Calculated properties

We ran PBE0-D3(BJ)//ωB97X-D3(BJ) on the gas-phase dissociation InCl3(PMe3) → InCl2(PMe3) + Cl (remark: not checked against measurements) and found that its BDE(0 K) is 3.99 eV.